bare TiN(100), H2O adsorbed on a full inhibitor layer of pyridine (bound by pyridine → C5H4N* + ½ H2; 4.5 per nm²), 1.78 nm² cell by r²SCAN+rVV10 -> nearest-neighbour distance from the molecule's O to surface Ti 2.20 Å, nearest-neighbour distance from the molecule's H to surface N 2.11 Å, net charge of the adsorbed molecule by Bader charge analysis -0.02 e